DFT results

Sc₃AuGe₃ (C2/m) was studied in DFT (r2SCAN), where its electrons per atom (filled shells, Ge 4p) equals 3.2 and its band centre from the Fermi level (filled shells, Ge 4p) equals -3.37 eV. Ti₅Si (R32) was studied in DFT (r2SCAN), where its states at the Fermi level equals 0.73 per eV per atom. Within DFT (r2SCAN), YMoN₃ (Pmc2₁) is found to have a nearest neighbours (Mo–N) of 1.78 Å and a nearest neighbours (Y–N) of 2.31 Å. Within DFT (r2SCAN), LaZrTiIr₂ (I4̄m2) is found to have a width of hyperbolic range of 0.00 eV and a mean interband ε2 from 800 to 2500 nm of 28.